At the GGA-PBEsol level, the (100) surface of MgNbAl2 [P4/mmm] shows a specific surface energy of 1.44 J/m^2.
According to r²SCAN, a (0001) slab of silver magnesium hafnium selenide Ag2MgHf3Se8 [R-3m] has a specific surface energy of 0.33 J/m^2.
According to r²SCAN, a (110) slab of nickel palladium boride Ni12Pd4B [Im-3m] has a specific surface energy of 2.15 J/m^2.
According to r²SCAN, a (11-21) slab of magnesium platinum silicide MgPtSi [P-62m] has a specific surface energy of 1.02 J/m^2.
At the r²SCAN+U+rVV10 level, the (001) surface of CaTi4O8 [P-1] (remark: may be polar) shows a specific surface energy of 0.90 J/m^2.
According to r²SCAN, the (20-21) intermetallic Ti6ZnAl surface [P-6m2] has a specific surface energy of 1.90 J/m^2.
According to r²SCAN+U+rVV10, a (11-2) slab of lanthanum tungsten oxide La5W2O12 [C2/m] has a specific surface energy of 0.93 J/m^2.
According to r²SCAN+U, the (21-31) surface of MnAs2O6 [P-31m] has a specific surface energy of 1.16 J/m^2.
According to r²SCAN+rVV10, the (201) surface of CdSiP2 [P41212] (remark: may be polar) has a specific surface energy of 0.78 J/m^2.
At the r²SCAN+U+rVV10 level, the (001) Mo9O23F8 surface [P1] (remark: may be polar) shows a specific surface energy of 0.46 J/m^2.
At the r²SCAN+rVV10 level, the (10-1) Li3Al3SiTe4Se4 surface [P2] shows a specific surface energy of 0.56 J/m^2.
At the r²SCAN+rVV10 level, the (10-2) Cs8Mg3Cd9Te4S12 surface [Pc] shows a specific surface energy of 0.47 J/m^2.
According to r²SCAN, the (131) intermetallic HfIr surface [Cmcm] has a specific surface energy of 1.99 J/m^2.
At the r²SCAN level, the (010) Na8SrZnW2N8 surface [C2] (remark: may be polar) shows a specific surface energy of 0.68 J/m^2.
According to r²SCAN, the (110) surface of Ni2Pt9CuZn3Al [P4/mmm] has a specific surface energy of 1.91 J/m^2.
At the r²SCAN level, the (110) surface of CaGa2O4 [P21/c] shows a specific surface energy of 1.18 J/m^2.
According to r²SCAN, the (001) surface of HfAl2Si [I4/mmm] has a specific surface energy of 1.45 J/m^2.
According to r²SCAN, a (110) slab of aluminum hafnium oxide Al2HfO5 [Cmcm] has a specific surface energy of 1.30 J/m^2.
According to r²SCAN, the (101) surface of Ag2SeO4 [Fddd] has a specific surface energy of 0.32 J/m^2.
According to GGA-PBEsol, a (201) slab of actinium nickel arsenide AcNi2As2 [Pnma] (nonmagnetic calculation) has a specific surface energy of 1.12 J/m^2.
According to r²SCAN+U, a (001) slab of iron gallium vanadium oxide Fe2GaV3O12 [P-1] has a specific surface energy of 0.62 J/m^2.
At the r²SCAN level, the (201) surface of ReOsSi2P [Pbcn] shows a specific surface energy of 2.29 J/m^2.
At the r²SCAN level, a (10-2) slab of In8Ge6O21(BO3)(PO4) [P1] shows a specific surface energy of 1.11 J/m^2.
At the r²SCAN+rVV10 level, the (10-10) ordered GaSb0.25As0.75 surface [P3m1] shows a specific surface energy of 0.65 J/m^2.